Ca2 Sn1 Sr1 Te4 (P2/m) by r2SCAN+rVV10 => energy above hull (E_hull) 35 meV atom⁻¹, atomization energy per atom 3.99 eV atom⁻¹, mass per unit volume 4.95 g/cm^3, formation energy per atom including spin-orbit coupling -1.498 eV atom⁻¹
Ga1 Ge1 Te2 Y4 (P2/m) by r2SCAN+rVV10 => avg. Bader vol. (Y) 16.9 Å^3, avg. Bader vol. (Ga) 35.3 Å^3, avg. Bader vol. (Ge) 35.9 Å^3, avg. Bader vol. (Te) 40.0 Å^3